According to HSE, the point defect Sb_Se in Cu2CdSiS2Se2 (Fmm2) (site fraction 1/8) (remark: doubtful) has a theoretical largest energy gap near the Fermi level of 0.659 eV.
According to GGA-PBEsol, C substituting for O (4-fold site) in Zr3GeO8 (I-42m) (1 in 16) (remark: doubtful) has a theoretical largest energy gap near the Fermi level of 1.604 eV.
According to HISS+SOC, γ-Ba4Ta2O9 (P63/m) has a theoretical largest energy gap near the Fermi level of 6.364 eV and a theoretical energy of the lowest unoccupied state relative to the highest occupied state of 6.364 eV.
At the HSE level, the point defect Se_O in Ba4O3 (P-43m) (site fraction 1/12) shows a theoretical largest energy gap near the Fermi level of 1.679 eV and a theoretical energy of the lowest unoccupied state relative to the highest occupied state of 0.414 eV.
According to HSE, strontium hexafluorogermanate (SrGeF6) (R-3) has a theoretical largest energy gap near the Fermi level of 8.785 eV and a theoretical energy of the lowest unoccupied state relative to the highest occupied state of 8.785 eV.
According to r²SCAN, the point defect Pb_Sc in strontium scandate (SrSc2O4) (Cmcm) (site fraction 1/12) has a theoretical largest energy gap near the Fermi level of 1.359 eV and a theoretical energy of the lowest unoccupied state relative to the highest occupied state of 0.266 eV.
According to DD-r2SCANH, RbTlS (C2/m) has a theoretical largest energy gap near the Fermi level of 2.850 eV and a theoretical energy of the lowest unoccupied state relative to the highest occupied state of 2.850 eV.
According to GGA-PBEsol, Sr2ZnO3 (C2/c) has a theoretical largest energy gap near the Fermi level of 2.577 eV and a theoretical energy of the lowest unoccupied state relative to the highest occupied state of 2.577 eV.
Experiment gives TiS2 (CdI2 type, P-3m1) a band gap of 0.3 eV (single crystal). According to HSE, cubic titanium disulphide (Fd-3m) has a theoretical largest energy gap near the Fermi level of 0.251 eV and a theoretical energy of the lowest unoccupied state relative to the highest occupied state of 0.251 eV.
At the PBE0-1/3 level, the neutral point defect Bi_Sb (site 2 of 4) in Bi2Sb4SeTe8 (P3m1) (45-atom host supercell) shows a theoretical largest energy gap near the Fermi level of 1.413 eV and a theoretical energy of the lowest unoccupied state relative to the highest occupied state of 1.413 eV.
According to HSE, the point defect Bi_Ga in TlSe-type In0.5Ga0.5Te (site fraction 1/8) has a theoretical largest energy gap near the Fermi level of 0.220 eV and a theoretical energy of the lowest unoccupied state relative to the highest occupied state of 0.220 eV.
At the HSE level, the neutral point defect V_Sc (site 3 of 6) in YSc6GaN8 (Pmm2) (32-atom host supercell) (remark: doubtful: the moment doesn't fit the electron count, so bands are partly filled on this k-mesh) shows a theoretical largest energy gap near the Fermi level of 0.861 eV, a theoretical energy of the lowest unoccupied state relative to the highest occupied state of 0.000 eV, a total spin magnetic moment of the cell of 2.75 μ_B and a largest local magnetic moment (spin contribution) of 0.493 μ_B.
At the PBE0 level, the neutral point defect V_P (site 3 of 4) in In5AlP6 (Pmm2) (24-atom host supercell) shows a theoretical largest energy gap near the Fermi level of 0.829 eV and a theoretical energy of the lowest unoccupied state relative to the highest occupied state of 0.000 eV.
According to r2SCAN0, 2H-copper aluminum dioxide (P63/mmc) has a theoretical largest energy gap near the Fermi level of 4.536 eV and a theoretical energy of the lowest unoccupied state relative to the highest occupied state of 4.536 eV.
According to AM05, Cs4In2SeCl9 (Cm) (closely spaced dopants) has a theoretical largest energy gap near the Fermi level of 1.447 eV and a theoretical energy of the lowest unoccupied state relative to the highest occupied state of 1.447 eV.
At the r2SCAN0 level, the neutral point defect S_Pt (site 4 of 5) in Pt5S4Se5Te (P3m1) (45-atom host supercell) (remark: doubtful) shows a theoretical largest energy gap near the Fermi level of 1.050 eV and a theoretical energy of the lowest unoccupied state relative to the highest occupied state of 1.050 eV.